[r²SCAN+rVV10] single Co adatom on the Al_0.75Cu_0.25 top layer of Al(111) (remark: a lower site may have been missed; the adatom is metastable, as it's lower once it enters or rearranges the surface; functionals disagree on its spin; the added element's arrangement is assumed): energy change for site exchange with a surface atom = -0.831 eV
[r²SCAN+rVV10] single Rh adatom on the Mg(0001) surface: energy change for site exchange with a surface atom = -2.088 eV
[r²SCAN+rVV10] one Al atom adsorbed on the Au(111) slab with an applied equibiaxial tensile strain of 3% (remark: the adatom is metastable, as it's lower once it enters or rearranges the surface): energy change for site exchange with a surface atom = -0.284 eV
[DFT-PBEsol] single W adatom on the Cu_0.75Co_0.25 top layer of Cu(111) (remark: the adatom is metastable, as it's lower once it enters or rearranges the surface; the added element's arrangement is assumed): energy change for site exchange with a surface atom = -1.896 eV
[r²SCAN+rVV10] single Hf adatom on the Ir(100) surface: energy change for site exchange with a surface atom = 0.145 eV